Simulation summary

Compound  Symmetry  System  Method  Result
Li₂BaGeO₄  I-42m  -  hybrid DFT (HSE06)  lattice constant a 5.381 Å; lattice constant c 7.167 Å; density 4.607 g/cm³; mean distance to the nearest neighbour 1.954 Å; shortest distance between two atoms 1.766 Å
In₂GaAl₃P₆  Pm  Ge-on-In substitution (site 2 of 2), 1 in every 4 substituted  rev-vdW-DF2  calculated widest gap near the Fermi level 0.663 eV; calculated gap between filled and empty levels 0.000 eV